First-principles data

According to RPBE, monoclinic Pd3NiGe4 (Pm, #6) (under 7.5 GPa pressure) has a theoretical electronic band gap of 0.0 eV. At the MACE-MPA-0 (machine-learned potential) level, orthorhombic Ti3MoN2 (Imm2, #44) shows a cell volume per atom of 13 Å³ per atom. According to DFT-PBEsol, trigonal YLuO3 (P-3m1, #164) ((0001) in-plane biaxial strain of +1%) has a cell volume per atom of 13 Å³ per atom. At the DFT-r2SCAN level, monoclinic Ba2LaNbO6 (C2/m, #12) shows a min. optical phonon freq. at Γ (imag. as negative) of 64.33 cm⁻¹. At the vdW-DF-C09 level, orthorhombic Sr2SnZrO6 (Amm2, #38) shows an effective mass of electrons of 0.30 m_e. At the DFT-PBEsol level, monoclinic YGa2AlN4 (Pm, #6) ([100] axis strained uniaxially by +0.8%) shows a cell volume per atom of 13 Å³ per atom. According to DFT-PBE, tetragonal FeCoNi2 (I-4m2, #119) has a formation enthalpy of 0.0 eV/atom. According to revPBE+D3(BJ), orthorhombic ordered Cs0.5K0.5Cl (Cmcm, #63) has a cell volume per atom of 37 Å³ per atom. At the PET-OMat-S (machine-learned potential) level, hexagonal Sn3P2S3 (P-62m, #189) (remark: without LO-TO splitting) shows an ω_max(Γ) of 264 cm⁻¹. At the DFT (LDA) level, rhombohedral Cs2In2Br3F3 (R3m, #160) ((0001) in-plane biaxial strain of +3.6%) shows a hole effective mass (harmonic mean over directions) of 1.285 m_e, a strain-induced change in total energy of 9.087 meV atom⁻¹ and a mean in-plane stress σ∥ (positive = tensile) of 1.465 GPa. According to r2SCAN+rVV10, rhombohedral MnCo3PbGa3 (R3, #146) has a maximum spin magnetic moment on a single atom of 3.460 μB. At the DFT-PBEsol level, rhombohedral Al4HfZrC5 (R3m, #160) ((0001) in-plane biaxial strain of -0.75%) shows a DOS within ~0.4 eV of EF of 0.168 states/eV per atom, a strain-induced change in total energy of 2.000 meV atom⁻¹ and a mean in-plane stress σ∥ (positive = tensile) of -3.680 GPa.